derived from HSE06, and from the study of self-trapping (r2SCAN, with the carrier's self-interaction removed) gives La8 Li2 O26 Si6 (P-6) a calculated band gap less the depth of the self-trapped hole's level of 2.09 eV.